Within DFT-LDA, YAgCuPb [No. 216] is found to have a formation energy from the elements of -0.26 eV/atom.